Computed values

Sc₂Rh₃Au₃ [Pmmm] was studied in DFT (r2SCAN), where its density equals 12.72 g/cm³, its energy above competing phases equals 0 meV/atom and its states at Fermi level equals 0.79 per eV per atom.

Ni₃Zn₄ [P6₃/m] was studied in DFT (r2SCAN), where its density equals 8.69 g/cm³, its energy above competing phases equals 67 meV/atom, its cohesive energy equals 3.01 eV/atom and its states at Fermi level equals 0.48 per eV per atom.

Within DFT (r2SCAN), Co₂Sc₂O₃S₂ [Imm2] is found to have a density of 4.08 g/cm³, an energy above competing phases of 288 meV/atom, a cohesive energy of 5.63 eV/atom and a states at Fermi level of 0.11 per eV per atom.

Within r2SCAN+rVV10, InV₄Te₈ [F4̄3m] is found to have a density of 6.26 g/cm³, an energy above competing phases of 30 meV/atom, a cohesive energy of 3.78 eV/atom and a states at Fermi level of 0.07 per eV per atom.

Within DFT (r2SCAN), MgAs₂O₆ [P3̄1m] is found to have a density of 5.00 g/cm³, an energy above competing phases of -49 meV/atom and a cohesive energy of 4.49 eV/atom.

When Y2Si2O7 (C2/m) is measured, the density is 4.02 g/cm³ (β, theoretical (X-ray) density). Within DFT (r2SCAN), β-Y₂Si₂O₇ is found to have a density of 4.01 g/cm³, an energy above competing phases of -23 meV/atom and a cohesive energy of 6.91 eV/atom.

SrAl₂Sb₂O₇ [R3̄] was studied in DFT (r2SCAN), where its density equals 4.28 g/cm³, its energy above competing phases equals 18 meV/atom and its cohesive energy equals 5.37 eV/atom.

Sr₃(AsO₄)₂ [R3̄m] was studied in DFT (r2SCAN), where its density equals 4.96 g/cm³, its energy above competing phases equals -162 meV/atom and its cohesive energy equals 5.12 eV/atom.